{"formula": "In₃Hf₅", "sg": "Cmmm, #65", "case": "neutral V_In defect (next to 10 Hf and 2 In), Hf-rich limit, 32-atom supercell", "xc": "r2SCAN+D3(BJ)", "formation enthalpy [eV]": 2.80}
{"formula": "WCaRa₂O₆", "sg": "Fm-3m, #225", "case": "(110) face, 6.0 Å thick", "xc": "HSE06", "calculated bandgap energy [eV]": 3.62}
{"formula": "Ti₄Mg₄SrBaO₁₄", "sg": "Cm, #8", "xc": "PBEsol", "heat of formation [eV/atom]": -3.00}
{"formula": "Au₂V₃", "sg": "I4/mmm, #139", "xc": "PET-MAD-S 1.6 (machine-learned potential)", "atomic volume [Å³ per atom]": 14.9}
{"formula": "Cd₂BeSeTe₂", "sg": "Imm2, #44", "case": "(010) face, 8.5 Å thick", "xc": "HSEsol", "calculated bandgap energy [eV]": 1.96}
{"formula": "CrW₃B₄", "sg": "Imm2, #44", "xc": "v2-sregTM", "calculated bandgap energy [eV]": 0.00}
{"formula": "Al₄CuPt", "sg": "C2/m, #12", "case": "(100) face, 20.2 Å thick", "xc": "TM", "calculated bandgap energy [eV]": 0.00}
{"formula": "ScInS3", "case": "sheet", "xc": "LDA", "calculated largest Eg near the Fermi energy [eV]": 1.698, "calculated E_LUMO − E_HOMO [eV]": 1.698}
{"formula": "Cd3ZnS2Se2", "sg": "Amm2", "case": "(010) surface, 15.8 Å film", "xc": "TASK", "IP [eV]": 5.16}
{"formula": "ZnHgMg₂Se₄", "sg": "I-42m, #121", "xc": "r2SCAN", "remark": "doubtful: it includes the strain energy of another functional's geometry", "heat of formation [eV/atom]": -1.00}
{"formula": "Fe (elemental iron)", "sg": "Fm-3m, #225", "case": "(111) face, 11.8 Å thick", "xc": "r2SCAN", "density of states N(E) averaged over approximately EF ± 0.2 eV [states/eV per atom]": 0.910, "spin polarization near the Fermi level [%]": -69.46, "maximum atom-resolved spin moment [Bohr magnetons]": 3.057}
{"formula": "Sn₃In₃Ni₅Rh", "sg": "Pmm2, #25", "case": "Ga_Sn defect (next to 3 In, 4 Ni and 2 Rh), site fraction 1/6", "xc": "r2SCAN", "substitution energy E_sub [eV]": -0.19}
{"formula": "Sn₂PtLa₂", "sg": "C2/m, #12", "xc": "r2SCAN+rVV10", "calculated bandgap energy [eV]": 0.00}
{"formula": "Hf4CuGa", "sg": "P4/mcc", "xc": "r2SCAN+SOC", "remark": "doubtful: it includes the strain energy of another functional's geometry", "heat of formation [eV/atom]": -0.27}
{"formula": "BiZnPd₆", "sg": "P4/mmm, #123", "xc": "r2SCAN+SOC", "density of states N(E) averaged over approximately EF ± 0.4 eV [states/eV per atom]": 0.651}
{"formula": "Ba₅P₄", "sg": "Cmce, #64", "case": "Si_P defect (next to 1 P), site fraction 1/16", "xc": "PBEsol", "remark": "doubtful", "total spin moment ms of the cell [Bohr magnetons]": 0.336, "maximum atom-resolved spin moment [Bohr magnetons]": 0.059}